Simulation summary

trigonal Pd3FeHg2Se6 (P-3m1) / r2SCAN meta-GGA / net spin moment: 0.00 μ_B/atom